4H-SiC(0001) surface with each topmost Si atom terminated by one H, band of the Si-H stretch of SiH bonded to three C (5 modes per cell) at the reacting site before the step Si-H* + MoO2Cl2 → Si-MoO2Cl* + HCl, 1.0 nm² cell by DFT-PBEsol => average bond length for the stretching mode 1.505 Å
AlRu (space group Pm3̄m), one Cl atom captured by the Al monovacancy, Cl next to 8 Ru and 6 Al, including the vacancy's formation, Cl taken from HCl with release of H2, removed Al referred to the pure element by PBEsol on rescaled r²SCAN geometries (remark: not checked against measurements) => solution energy without ZPE correction 4.76 eV, heat of solution with the ZPE correction calculated in r2SCAN 4.74 eV
Pb single atom + V_Se(top) in free-standing 1H-MoSe₂ monolayer by rev-vdW-DF2 on r²SCAN+rVV10 geometries (remark: the same calculation in r2SCAN+rVV10 missed its lab check) => adsorption energy at the most stable site, relative to the isolated atom (positive = bound) 3.28 eV, energy at the top of the pass-through barrier, relative to the atom far from the sheet 3.09 eV
tetragonal (P42/nmc) HfO2 with Si on 6.25% of the cation sites, clamped to the polar phase's (001) plane at +3% biaxial strain, in its own lowest orientation, one quasi-random Hf30Si2O64 cell by DFT (r2SCAN) (remark: not checked against measurements; the tetragonal cell is distorted, and is tetragonal only on average) => direction-averaged optical permittivity 4.44
SiHCH₃ adsorbate on Co(0001) by rev-vdW-DF2 => minimum adsorbate–surface Si–Co distance 2.20 Å, minimum adsorbate–surface H–Co distance 1.54 Å, intramolecular C–H bond length of the adsorbed species 1.10 Å, intramolecular C–Si bond length of the adsorbed species 1.87 Å, intramolecular Si–H bond length of the adsorbed species 1.89 Å
non-crystalline HfO₂ with 6.7 surface OH groups per square nanometer, dimethylbis(methylcyclopentadienyl)hafnium adsorbed on a full inhibitor layer of bis(dimethylamino)dimethylsilane (bound by SiMe2(NMe2)2 + H* → SiC4H12N* + C2H7N; 1.7 per nm²), less one molecule per cell,, 1.19 nm² cell, gas at 10 Pa by transition-state theory on optB88-vdW//r²SCAN+rVV10 (remark: not checked against measurements; one patch of a glass that a learned potential made; with estimated vibrations) => log10 of the equilibrium fractional coverage by the intact molecule at 250 °C, ignoring reactions -0.5
hydrogen interstitial near the heterointerface of an amorphous ZrO₂ film on amorphous Al₂O₃, 2.2 Å into the amorphous Al2O3 from interface 1, bonded to 1 O at charge +1, bonded to 1 Al at charge -1, Fermi level at the VBM of amorphous ZrO2, against H2 molecules by DFT (r2SCAN) (remark: one site in one model; not checked against measurements) => formation energy, charge state +1 -2.93 eV, formation energy, charge state -1 3.73 eV
a single Cu adatom on Ta(110) with W in a quarter of its top layer by transition-state theory on PBEsol with r²SCAN+rVV10's prefactor (remark: not checked against measurements; the added element's arrangement is assumed) => per-path rate constant for hopping in the lowest-barrier direction at 25 °C 2000 s⁻¹, per-path rate constant for hopping in the lowest-barrier direction at 100 °C 120000 s⁻¹, per-path rate constant for hopping in the lowest-barrier direction at 250 °C 1.3e+07 s⁻¹, per-path rate constant for hopping in the lowest-barrier direction at 400 °C 1.8e+08 s⁻¹